Task: estimate the r²SCAN+rVV10//rev-vdW-DF2 result for the reaction SiIN(C(CH3)(NCH3))(CH3)* → SiN(C(CH3)(NCH3))(CH3)* + I* on Si-terminated MnP-type RhSi(011) (axes b < a < c) (remark: the same calculation in rev-vdW-DF2 missed its lab check).
Answer: activation energy (E$_a$) relative to the adsorbed reactant state 0.29 eV

Task: estimate the optB88-vdW//rev-vdW-DF2 result for the TiSi$_2$(111) surface reaction SiH$_3$Cl* → SiH$_2$Cl* + H* (C54 structure, Si-terminated slab, 10.3 at./nm² of preadsorbed Cl) (in-plane cell area 1.36 nm²) (remark: the same calculation in rev-vdW-DF2 missed its lab check on clean surfaces' barriers; the surface itself rearranges; the layer rearranges into a lower form than its reference; the layer has a lower arrangement that the search missed; counts from the reactant's rearranged layer; the top may be too high, as its layer is in a higher form than the reactant's; may include a further rebuilding of the surface).
Answer: activation energy (E$_a$) relative to the adsorbed reactant state 1.45 eV

Q: What does rev-vdW-DF2 give for Al(CH$_3$)$_2$F* ⟶ Al(CH$_3$)$_2$* + F* at the Al-terminated (110) facet of γ-phase TiAl (remark: this method missed its lab check; the top lies below the separated reactants or products)?
A: The activation energy (E$_a$) relative to the adsorbed reactant state is 0.53 eV and the apparent activation barrier, referenced to the gas-phase reactant is -0.87 eV.

Q: What does optB88-vdW//rev-vdW-DF2 give for cyclo[CH$_2$CH$_2$CH$_2$CH$_2$CH]* → cyclo[CH$_2$CH$_2$CH$_2$CHCH]* + H* on Ru(10-15) (remark: the same calculation in rev-vdW-DF2 missed its lab check)?
A: The activation energy (E$_a$) relative to the adsorbed reactant state is 0.09 eV.